First-principles data

crystal  symmetry  system  method  remark  WF [eV]
tetragonal RhRuSrP₂(100) surface  I-4m2  3.9 Å thick  r2SCAN+SOC  -  4.5
tetragonal Cu₃YSr₂O₆(101) surface  P4/mmm  7.1 Å thick  BEEF-vdW  -  3.7
cubic MnWTa₂(110) surface  Fm-3m  8.8 Å thick  DFT (LDA)  -  4.5
monoclinic VTa₃Hf₂C₆(100) surface  C2/m  14.1 Å thick  DFT (LDA)  -  3.5
Ir2B3  P63/mmc  (10-10) surface, 5.4 Å film  r2SCAN+D3(BJ)-ATM  doubtful  5.2
SrInN  -  (100) film, about 10 Å thick (on the ordered crystal's own axes), with Ag for the outermost In  DFT (PBEsol)  -  3.1
monoclinic MoTi₄(010) surface  P2₁/m  8.7 Å thick  DFT (PBEsol)  -  4.4
TiVRuSn  F-43m  (110) surface, 4.4 Å film  DFT (PBEsol)  -  4.2